rev-vdW-DF2 predicts that a neutral native scandium interstitial in Sc3ZnAl3Ge2 (P31m, #157) (27-atom cell, from the pure elements) (remark: doubtful: it includes the strain energy of another functional's geometry) has a defect formation enthalpy ΔH_f of 3.28 eV.
r²SCAN predicts that silicon at the aluminum position (site 1 of 2) in Ga4Al3Sb7 (P1, #1) (1 in 6) (remark: doubtful) has a substitutional energy of 1.72 eV.